Formula; Symmetry; System; Method; Density of states within about 0.4 eV of the Fermi level [states/eV per atom]
Co2IrTa; P4/mmm, #123; neutral point defect V_Ir, cell size N_atoms = 32; DFT-r2SCAN; 0.736
Ga2NP; R3m, #160; point defect Ge_P, on 1 of 7 sublattice sites; WC; 0.140
In2SiS; R3m; -; DFT (LDA); 0.201
WTaN2; Pmm2, #25; -; DFT-PBE; 0.395
MoWTaN3; Pmn21, #31; -; DFT-PBEsol; 0.445
PbBi2Ca; P4/mmm, #123; point defect Ag_Pb, x_Ag = 12.5%; DFT-r2SCAN; 0.453
B20 nickel monosilicide; P213, #198; neutral point defect C_i, cell size N_atoms = 32; DFT (LDA); 0.343
D023 hafnium trialuminide; -; point defect Nb_Hf, x_Nb = 25%; DFT-PBEsol; 0.324
Nb4V2C3; C2/m; W substituting for V, 12.5% W; DFT-r2SCAN; 0.479
ω-tungsten diboride; -; -; DFT-PBEsol; 0.275
Pt2Au; C2/c; -; optB88-vdW; 1.198
ScTiN2; R-3m; neutral Sc vacancy, 28-atom cell; PW91; 0.237